Ba5Ta4O15 (P-3m1), (01-11) surface, ending in O over Ba, from the bulk band edges by DFT-r2SCAN -> E_vac − E_VBM 3.7 eV
orthorhombic SbO2 (010) surface (Pnna, #52), outermost layer a half-occupied layer of Sb, subsurface O, from the bulk band edges by DFT-r2SCAN -> E_vac − E_VBM 5.6 eV
triclinic Sr4Hf3SnO12 (100) surface (P-1, #2), outermost layer 2 O, subsurface O and Sr2HfSn, from the bulk band edges by DFT-HSE06 -> E_vac − E_VBM 7.2 eV
Gd2(C3H2O6)3·6H2O (R32), (01-12) surface, ending in O (out of HO) over H (out of HO) and CHO, from the bulk band edges by DFT-HSE06 -> E_vac − E_VBM 7.9 eV
monoclinic K4Na2Si6O15 (100) surface (C2/c, #15), outermost layer a half-occupied layer of K, subsurface O, from the bulk band edges by DFT-HSE06 -> E_vac − E_VBM 6.1 eV
monoclinic La2SiO5 (10-1) surface, outermost layer O, subsurface 2 O, from the bulk band edges by DFT-HSE06 -> E_vac − E_VBM 6.9 eV
monoclinic Bi2S3 (20-1) surface (C2/m, #12), outermost layer S, subsurface S and 2 Bi, from the bulk band edges by r2SCAN+rVV10 -> E_vac − E_VBM 6.0 eV
CuGeO3 (P21/c), (100) surface, ending in half a plane of O over half a plane of Ge, half a plane of O and O, from the bulk band edges by DFT-r2SCAN -> E_vac − E_VBM 6.7 eV